The reaction La(CH3COO)3* → La vacancy + La(CH3COO)3(g) at a top La atom (originally bonded to 9 F) on LaF3(0001) surface (1.33 nm² cell) was studied in r2SCAN+rVV10 (remark: not checked against measurements), where its desorption energy of the etch product equals 6.36 eV.